Simulation summary

Zn₂HgTe₃ in No. 44 was studied in G0W0 from r2SCAN (with r2SCAN's spin-orbit coupling added), where its calculated least direct gap by G0W0 with spin-orbit coupling equals 1.28 eV and its calculated excess of the least direct gap over the band gap by G0W0 with spin-orbit coupling equals 0.00 eV.

Within G0W0 from r2SCAN (with r2SCAN's spin-orbit coupling added), VSbO₄ in No. 60 is found to have a calculated least direct gap by G0W0 with spin-orbit coupling of 3.63 eV and a calculated excess of the least direct gap over the band gap by G0W0 with spin-orbit coupling of 0.00 eV.

Within G0W0 from r2SCAN (with r2SCAN's spin-orbit coupling added), pyroxene-type GaBiO₃ is found to have a calculated least direct gap by G0W0 with spin-orbit coupling of 3.41 eV and a calculated excess of the least direct gap over the band gap by G0W0 with spin-orbit coupling of 0.08 eV.

SnMgBi₂O₆ in No. 146 was studied in G0W0 from r2SCAN (with r2SCAN's spin-orbit coupling added), where its calculated least direct gap by G0W0 with spin-orbit coupling equals 4.40 eV and its calculated excess of the least direct gap over the band gap by G0W0 with spin-orbit coupling equals 0.27 eV.